DFT results

Task: estimate the DFT (LDA) result for tetragonal CaAl2Ga4 (I4/mmm).
Answer: calculated band gap E_g 0.0 eV

Q: What does MN12-SX give for orthorhombic GaAlNP (Pmn21)?
A: The calculated band gap E_g is 0.6 eV.

Task: estimate the hybrid DFT (HSE06) result for tetragonal K2NaInF6 (I4/m).
Answer: calculated band gap E_g 7.7 eV

Task: estimate the OFR2 result for hexagonal niobium monocarbide (P-6m2).
Answer: calculated band gap E_g 0.0 eV
In experiments on NbC (NaCl type, Fm-3m), the band gap is 0 eV (a metal, no gap).

Q: What does QSGW give for tetragonal AGSe (P-4m2)?
A: The calculated band gap E_g is 1.5 eV.
Measurements on AgGaSe2 (I-42d) find a band gap of 1.83 eV (direct).

Task: estimate the hybrid DFT (HSE06) result for Cr3Si-type Nb3Rh (ε_biax = -1% in the (111) plane).
Answer: calculated band gap E_g 0.0 eV
Experimentally, unstrained Nb3Rh (A15, Pm-3n) has a band gap of 0 eV (a metal, no gap).

Task: estimate the DFT-PBEsol result for tetragonal Zr4Ta4Ag3Au (I4mm).
Answer: calculated band gap E_g 0.0 eV

Task: estimate the SCAN result for monoclinic HfZr2TiO8 (Pm) (ε_biax = +3% in the (001) plane).
Answer: calculated band gap E_g 3.7 eV